ScBr2 on (010)-oriented ScSi with a mixed Sc/Si terminating layer (crystal axes chosen so that c < a < b)
functional: rev-vdW-DF2
shortest Sc-Si distance (adsorbate Sc, surface Si): 2.60 Å
shortest bond from adsorbate Sc to surface Sc: 3.37 Å
shortest Br-Sc distance (adsorbate Br, surface Sc): 2.74 Å
Sc–Br bond distance in the adsorbate: 2.60 Å

MoC (molybdenum carbide) [P-6m2, no. 187], Pd impurity, chemical-potential range limited by precipitation of the pure elements or by vacancies forming spontaneously, without other compounds as competing phases
functional: PBEsol on r²SCAN geometries
remark: not checked against measurements
equilibrium Ea for interstitial diffusion from the ground-state site, Mo-rich: 7.90 eV
equilibrium Ea for interstitial diffusion from the ground-state site, C-rich: 8.35 eV

beta-Ga2O3 [C2/m], Ca on Ga's site next to interstitial H, in its lowest form at each charge
functional: HSEsol
remark: not checked against measurements
lowest eigenvalue of the elastic dipole tensor in charge state 0 (positive for lattice expansion): 9.6 eV
intermediate eigenvalue of the elastic dipole tensor in charge state 0 (positive for lattice expansion): 17.0 eV
maximum eigenvalue of the elastic dipole tensor Pij for q = 0 (positive = expansive): 17.4 eV

W [Pm-3n, no. 223], C at a vacancy trap site, the lowest of the inequivalent W sites, C next to 6 W, including the vacancy's formation, C taken from diamond
functional: PBEsol on rescaled r²SCAN geometries
remark: not checked against measurements
E_sol (no ZPE): 3.72 eV

reaction Zn(C2H5)2* → Zn(C2H5)* + C2H5* on Ir(111) precovered with 2.5 Me-amd per nm², 1.61 nm² cell, Me-amd: N,N'-dimethylacetamidinate
functional: RPBE//rev-vdW-DF2
remark: an adsorbed state may be short-lived; the saddle is mainly another motion than the bond's breaking; the reactant is unbound in this method, so this means little
activation energy from the adsorbed reactant: 0.01 eV

Si nitride Si-N scission by H3PO4 (SiF3-NHSiH3 cluster, aqueous phase), no explicit water beyond the model, etchant concentration 1 mol·L⁻¹, associative mechanism
functional: r²SCAN-D4/SMD//B3LYP-D4
remark: this method missed its lab check; no saddle was found, so a constrained structure stands in for it
ΔG‡(TS1) vs. separated reactants (Si–O formation, 25 °C): 28.2 kJ mol⁻¹

amorphous In-Ga-Zn oxide (In:Ga:Zn = 4:1:1), Ga atom (bonded to 4 O; 3.93 Å from the defect) at an O vacancy (charge 0; the missing O was bonded to 2 In, 1 Ga and 1 Zn; nearest metals Zn at 1.7 Å, Ga at 2.0 Å, In at 2.4 Å, In at 2.6 Å and Ga at 3.2 Å)
functional: HSE06 on r²SCAN geometries
remark: such values missed their lab check; a learned potential made the glass
quadrupole interaction constant C_Q of the ⁷¹Ga nucleus: 28.7 MHz

bromine-doped c-ZnS (F-43m) (Br on 6.25% of S sites, 1.6×10²¹ Br atoms per cm³), periodic neutral impurities, r2SCAN lattice of the undoped host, spin-orbit coupling neglected
functional: LAK on r²SCAN geometries
remark: the same calculation in HSE06 missed its lab check
theoretical band gap change of the undoped host at the same electron concentration in a jellium background: 0.001 eV

diamond-cubic Ge [Fd-3m], interstitial Ti, at the measured lattice, charge +2, spin 1, about C3v symmetry, nucleus: Ge with 4 Ge at 2.44 to 2.52 Å and 1 Ti at 2.92 Å, 2.92 Å from the atom with the most spin, mean of 3 alike
functional: HSE06
remark: the isotropic part lacks core polarization
a_iso(⁷³Ge): -1.34 MHz
anisotropic ⁷³Ge hyperfine coupling constant b (A∥ = a + 2b): -1.93 MHz

the gas-phase dissociation VCl3(NiPr2) → VCl2(NiPr2) + Cl
functional: r²SCAN-D4//ωB97X-D3(BJ)
remark: not checked against measurements
D_0: 3.69 eV

monoclinic HfO2, carbon-on-oxygen substitution adjacent to a sulfur-on-oxygen substitution (CO–SO), charge +2, on the O site with 3 Hf at 2.04 to 2.14 Å, atom: C with 1 O at 1.53 Å, 1 S at 1.84 Å and 2 Hf at 2.16 to 2.30 Å, part of the defect
functional: r2SCAN
QTAIM atomic charge of C in the ground state: -0.43 e

hexagonal SiC (4H, P6₃mc) containing 3.8×10²⁰ Bi atoms/cm³ in place of 0.781% of the Si atoms, uncharged dopants in a regular array, each on a quasi-cubic site next to 4 carbon atoms, r2SCAN lattice as before doping, 3m symmetry at the dopant, SOC ignored
functional: LAK on r²SCAN geometries
remark: not checked against measurements; another form is close in energy, and other methods may prefer it
dopant-induced shift of the lowest split conduction-band-edge level in the minority spin channel: -0.230 eV
spectral weight of the lowest minority-spin CBM-derived level: 13 %
change in energy with doping of the next-to-lowest level split from the bottom of the conduction band, for minority spin: -0.024 eV
spectral weight of the second-lowest CBM-derived level (minority spin): 66 %
doping-induced shift of the third-lowest level into which the conduction band edge splits, minority spin: 0.066 eV
w3 of the split conduction band minimum (minority spin): 17 %

AlH(CH3)2* → Al(CH3)2* + H* on Al/Ir-terminated IrAl(110) with 7.8 preadsorbed CH3 per nm², slab cell with a surface area of 1.02 nm²
functional: rev-vdW-DF2
remark: this method missed its lab check on clean surfaces' barriers; the surface itself rearranges; the layer rearranges into a higher form than its reference, and a lower one may exist; any barrier to entering the layer is left out
ETS relative to the gas-phase reactant: 0.32 eV

substitutional As on a Si site at the metastable C54 TiSi2(001)/N-terminated wurtzite AlN(000-1) coincidence interface, substituting for Si 3.0 Å from the interface plane, 1 solute per 0.79 nm², 4:9 surface-cell match, 0.1° rotation, AlN strained 2.5% and 1.9%, a < b < c setting
functional: r2SCAN
remark: not checked against measurements; an idealized interface, with no sites tried inside the AlN; the clean interface may be only metastable
E_seg vs. substitutional solute in bulk TiSi2 (E_seg < 0: segregation favored): -0.03 eV

the reaction CH3NH2* → CH2NH2* + H* on Pt(111)
functional: harmonic transition-state theory on optB88-vdW//rev-vdW-DF2
remark: the same calculation in rev-vdW-DF2 missed its lab check on barriers
log10 of the forward rate constant in s⁻¹ at 200 °C: 1.2
log10 of the forward rate constant in s⁻¹ at 300 °C: 3.1
log10 of the forward rate constant in s⁻¹ at 400 °C: 4.4
log10(k_rev/s⁻¹) at 300 °C, per site at unit coverages: 3.1
log10 γ at 300 °C, γ = reaction probability per gas-surface collision: -1.9

MoSi2 [I4/mmm], Mo vacancy
functional: RPBE + dilute-defect thermodynamics with r²SCAN vibrations
remark: the same calculation in r2SCAN missed its lab check on diffusion in compounds; may not be converged with the cell's size
lg cd at thermal equilibrium, 400 °C, stoichiometric material, cd per lattice site: -15.2
base-10 logarithm of the equilibrium number of defects per lattice site at 400 °C in off-stoichiometric material with 0.2 at.% excess molybdenum: -34.6
base-10 logarithm of the equilibrium number of defects per lattice site at 400 °C in off-stoichiometric material with 0.2 at.% excess silicon: -2.5

α-cristobalite SiO2(101) with 4.9 single silanols per nm², band of the bend of CH bonded to two C and Ru (mixed with the Si-O stretch of OH bonded to Ru and Si; the 5th highest in wavenumber of 5 such; 7 modes per cell) at the reacting site before the step O-Ru(C5H5)* + HCOOH → O-Ru(O2CH)* + CpH (earlier: RuCp2 binds at O-H and loses Cp as CpH), 1.6 nm² cell
functional: PBEsol
remark: not checked against measurements; rough, from few k-points
infrared band strength per cell, summed over the two in-plane axes: 290 km/mol

shorted wurtzite-Al0.67Sc0.33N (0001) capacitor with Pt(111) as the lower and Au(111) as the upper electrode, 8 cation planes thick, ordered alloy with zigzag chains of the rarer cation, fcc Pt and fcc Au strained to fit the film, abrupt single-domain model, polarized away from the top interface
functional: PBEsol with a finer k-mesh on r²SCAN+rVV10 geometries
remark: the same calculation in HSE06 missed its lab check
electron barrier Φe at the interface with negative bound polarization charge: 1.92 eV
electron barrier height for polarization directed toward the interface: 1.75 eV
Schottky barrier for holes ΦBp (P away from the contact): 0.84 eV
p-type Schottky barrier with polarisation pointing towards the interface: 1.00 eV

clean Cu2O(111) surface, surface Cu atom (bonded to O and H, and to C of the adsorbate; 0.7 Å below the adsorbate-free surface's top heavy atom) beside reacted SiH2(NHtBu)2 (split into C8H21N2Si (on Cu and O) and OH (with O from the slab, with no bond to the surface)), surface concentration Γ = 0.81 nm⁻²
functional: r²SCAN ΔSCF on r²SCAN+rVV10 geometries
remark: its lab check passed, but had no case like this; another termination may be more stable; the surface is metastable, as it has a lower form; includes a rearrangement of the slab; its calibration, in a metal, may not carry over; other products may be lower; less sure for a transition metal in a compound
Cu 2p3/2 core ionization energy (relative to the vacuum level of the surface with no adsorbate, calibrated using one experimental peak): 937.63 eV

bond scission in adsorbed HfNBr yielding HfBr* + N* on the Hf/N termination of HfN(100)
functional: RPBE//rev-vdW-DF2
activation energy from the adsorbed reactant: 3.35 eV

a Ga dangling bond (backed by three N) with Ge in place of the Ga near the interface of Si3N4 on the polar faces of GaN, 0.6 Å into the GaN from interface 1, the Ga face, (0001), of GaN against Si3N4
functional: r2SCAN
remark: one site in one model; not checked against measurements
passivation reaction energy (negative if exothermic) exchanging atoms with Ge and α-Ga (Fermi level at mid-gap of GaN): 0.76 eV

Al(CH3CH(CH2)CH3)2Cp adsorbed on Al/Cu-terminated θ-CuAl2(101)
functional: detailed balance with unit sticking on r²SCAN+rVV10//rev-vdW-DF2
remark: the same calculation in rev-vdW-DF2 missed its lab check on binding energies
log10(kd/s⁻¹) for desorption at 200 °C: 2.3
log10(kd/s⁻¹) for desorption at 300 °C: 5.1
log10(kd/s⁻¹) for desorption at 400 °C: 7.1

reaction Ru(tmm)(CO)3* + O* → Ru(CO)3* + CH2C(CH2)CH2O* on Ru(10-11), tmm: trimethylenemethane
functional: RPBE//rev-vdW-DF2
remark: only an estimate, as no saddle converged
activation barrier from reactants adsorbed at infinite separation: 1.84 eV

Rh(hfac)(CO)2/Rh(100), hfac: hexafluoroacetylacetonate
functional: detailed balance with unit sticking on RPBE//rev-vdW-DF2
remark: the same calculation in rev-vdW-DF2 missed its lab check on binding energies
log10(kd/s⁻¹) for desorption at 200 °C: 4.9
log10(kd/s⁻¹) for desorption at 300 °C: 7.4
log10(kd/s⁻¹) for desorption at 400 °C: 9.2

Ba-doped Pbcn HfO2 (6.25 cat.% Ba) with compensating O vacancies on 3.12% of O sites, polar-phase (111) in-plane lattice, ε∥ = +2%, this phase in its lowest-energy epitaxial orientation, single quasirandom Hf30Ba2O62 supercell
functional: HSE06 on r²SCAN+rVV10 geometries
remark: not checked against measurements
theoretical Eg (counting any defect levels): 5.9 eV

Si–Si bond cleavage in the silicon cluster model Si(SiH3)2F-SiH3 by HF and H3O⁺ in aqueous solution, microsolvated by 3 additional H2O, c(preassociated etchant) = 1 mol/L, associative path
functional: B3LYP-D4/C-PCM
remark: this method missed its lab check
Gibbs free energy increase at 25 °C between the two points that define the ωB97M-V barrier: 147.9 kJ mol⁻¹

hydroxylated bixbyite In2O3(111), with 3.4 bridging OH per nm², Mo atom (in F5Mo; bonded to 5 F, and to O of the surface) of reacted MoF6 (split into F5MoO (with O from the slab, on In) and F (on In)), coverage 0.56 per nm²
functional: PBEsol ΔSCF on r²SCAN+rVV10 geometries
remark: its lab check passed, but had no case like this; its calibration, in a metal, may not carry over; other products may be lower; less sure, as electrons probably drifted into a level that the hole pulls down; functionals disagree widely; less sure for a transition metal in a compound
Mo 3d5/2 core ionization energy (relative to the vacuum level of the surface with no adsorbate, calibrated using one experimental peak): 237.39 eV

2H-AlN, germanium-on-aluminum substitution adjacent to a sulfur-on-nitrogen substitution (GeAl–SN), charge -1, spin 1/2, about Cs symmetry, nucleus: Al with 4 N at 1.89 to 1.92 Å and 1 Ge at 2.58 Å, 2.58 Å from the atom with the most spin, mean of 2 alike
functional: HSE06
²⁷Al nuclear quadrupole coupling constant (NQCC): 1.72 MHz
quadrupole asymmetry parameter: 0.78
site spin magnetisation (Voronoi-cell integration): 0.062 electrons
PAW-sphere s spin population of the atom: 0.001 electrons
spin-up minus spin-down p occupation in the atom's PAW sphere: 0.011 electrons
d contribution to the site's PAW-sphere spin magnetisation: 0.010 electrons

Si(111) with a full top-site F termination (one F per top Si atom) after adsorbing 1.7 F per nm², reaction 1/2 F2(g) → F(surface), 1.15 nm² slab cell
functional: r²SCAN+rVV10
remark: this method missed its lab check on metals; a rebuilt layer, which a real surface needn't reach
mean energy of reaction for building up this coverage from zero: -3.43 eV

perovskite BaTiO3 with 1 Ti replaced by Y and 1 O by F in a supercell of 8 formula units, most favorable arrangement found, cell and ions relaxed, space group P1, pseudo-cubic axes with a ≤ b ≤ c, monodomain fixed-strain response at 0 K
functional: PBEsol
remark: the same calculation in r2SCAN+rVV10 missed its lab check; the cell is polar, so this may be a frozen ferroelectric's response
total (electronic + ionic) dielectric constant along a: 40.5
static relative permittivity along the c axis: 28.8

zinc-blende BP [F-43m], interstitial Pd, in the growth that favours it most, with chemical potentials relative to the elements of -0.45 eV for Pd
functional: r²SCAN with HSE06 band edges
remark: a lower state may be missing; not checked against measurements
formation energy at the VBM for charge state +1: 5.79 eV
formation energy at the VBM for charge state 0: 6.17 eV
energy of defect formation with the Fermi level at the gap centre: 6.17 eV

intermetallic Ru2Al3 [I4/mmm, no. 139], Os2Al3-type crystal, [110] tensile test, cell otherwise free to relax
functional: RPBE
remark: past the first instability in r2SCAN
Cauchy stress at 10% tensile strain: 20.4 GPa
Cauchy stress at 12.5% tensile strain: 23.3 GPa
Cauchy stress at 15% tensile strain: 25.5 GPa
Cauchy stress at 17.5% tensile strain: 27.1 GPa
Cauchy stress at 20% tensile strain: 28.3 GPa
Cauchy stress at 22.5% tensile strain: 29.0 GPa